Calculated properties

KAgF₂ (space group P6₃/mmc), biaxial ε_∥ = +1.5%, (11-20) plane / PBEsol / volume: 16.4 Å3/atom
Cd₆Te₅Se (space group Cm), biaxial ε_∥ = +0.75%, (010) plane / WC / theoretical band gap: 0.32 eV
Sc₂CuZn₃ (space group R-3m) / PET-OMat-S (machine-learned potential) / volume: 16.6 Å3/atom
RbMgH₂Cl (space group P4/mmm) / PBEsol / frequency of the highest optical mode at Γ in the computed cell: 993.5 cm^-1
CaAu₂Si₂ (space group I4/mmm) / r2SCAN+rVV10 / DOS within ~0.2 eV of E_F: 0.256 states/eV per atom
LuNiCuZn (space group R3m) / LDA / volume: 15.1 Å3/atom
CaAg2 (space group Imma), +3% biaxial strain in the (010) plane / r2SCAN / lowest zone-center optical phonon frequency (negative if imaginary): 57.50 cm^-1
TaRh₂Al (space group P4/mmm), at the lattice parameters of WRh₂Al / PBEsol / lowest zone-center optical phonon frequency (negative if imaginary): 140.7 cm^-1